When O/Ta(1 ML)/Mo(110) is calculated with the mean of r2SCAN and BEEF-vdW, the O adsorption energy from 1/2 to 1 ML is -3.61 eV and the energy of swapping the top two layers under oxygen is 0.25 eV/atom.
When the ruthenium (10$\bar{1}$1) grain boundary co-doped with carbon (interstitial site 3) and sulfur (tight substitutional site) is calculated with DFT (r2SCAN), the segregation energy per defect is -0.78 eV and the excess volume is 2.22 Å.
We ran r2SCAN (CP2K, on a learned potential's structure, mesh ang: 28, transmission mesh ang: 130) on Cu Σ5(100) twist GB + O_i (site 1) and found that its specific resistance is 0.484 fΩ m².
When O$_{2}$ on the oxygen-precovered (110) surface of vanadium (1/2 monolayer O) is calculated with the mean of r2SCAN and BEEF-vdW, the O2 dissociation barrier is 0.00 eV, the O2 dissociative adsorption energy is -8.32 eV and the work function before O2 arrives is 5.43 eV.
We ran the mean of r2SCAN and BEEF-vdW on oxygen on a monolayer of Pt on Ru(0001), after 10 L of O2 at 450 K and found that its adsorption energy of the last O atoms is -0.37 eV and its mean O adsorption energy is -0.31 eV.
When As hopping along O-Si⁴⁺-O in amorphous SiO2, model A (around 53: Si-O-Si 132° and 145°) is calculated with r2SCAN (VASP, on a learned potential's structure, spin orbit: False), the formation energy relative to the atom in crystalline Si is 2.35 eV.
We ran DFT (r2SCAN) on sample 9 of silicon contacted by amorphous Ti$_{0.50}$Si$_{0.50}$ with the Si atom at site 4 of plane 2 (adjacent to 2 Ti and 4 Si) replaced by Al and found that its volume added by the dopant is 0.782 Å³, its energy left once the dopant is taken out is 0.0012 eV and its volume change left once the dopant is taken out, in size is 0.054 Å³.
We ran the mean of r2SCAN and BEEF-vdW on oxygen on a monolayer of Pt on Pd(111) at +2% strain and found that its O adsorption energy from 1/2 to 1 ML is 0.36 eV and its energy of swapping the top two layers under oxygen is -0.096 eV/atom.